Computed values

cubic PdInBi in F-43m was studied in DFT-r2SCAN, where its density of states at the Fermi level equals 0.36 per eV per atom.
trigonal MgPd6Cu2 in P-3m1 was studied in DFT-r2SCAN, where its density of states at the Fermi level equals 0.79 per eV per atom.